DFT results

Rh2Pd3 (R-3m), pH: 0 by r²SCAN => potential for electrochemical adsorption of OH at the r²SCAN level 0.64 V, electrosorption valency of OH (r2SCAN) -1.1